Simulation summary

Task: estimate the mBEEF result for rhombohedral SrAgCu$_{2}$ in R-3m.
Answer: formation energy -0.12 eV per atom

Q: What does DFT (r2SCAN) give for tetragonal Hf$_{3}$NbC$_{4}$ in P4/mmm (with the lattice vectors of Hf$_{3}$ZrC$_{4}$)?
A: The density of states within about 0.2 eV of the Fermi level is 0.205 states/eV per atom.

Task: estimate the DFT (r2SCAN) result for Hg4SSeTe2 in I-42m (+2.4% uniaxial strain along [110], other dimensions held).
Answer: calculated band gap 0.00 eV

Q: What does SevenNet-0+D3(BJ) (machine-learned potential) give for LuSbI6 in C2?
A: The bulk modulus is 12 GPa.

Task: estimate the HSE12s result for trigonal Pd$_{2}$Ga$_{3}$ in P-3m1 (with the lattice vectors of Pd$_{2}$Al$_{3}$).
Answer: lowest optical phonon at the zone centre (negative if imaginary) 100.3 cm⁻¹

Task: estimate the DFT-PBEsol result for tetragonal W$_{2}$IrCu in I4/mmm.
Answer: calculated band gap 0.00 eV

Q: What does r2SCAN+rVV10 give for tetragonal YCoIn$_{5}$ in P4/mmm?
A: The density of states within about 0.2 eV of the Fermi level is 0.322 states/eV per atom.

Q: What does DFT (r2SCAN) give for monoclinic KNaAg$_{2}$C$_{4}$N$_{4}$ in P2/m (at 4 GPa)?
A: The volume is 15.8 Å³ per atom.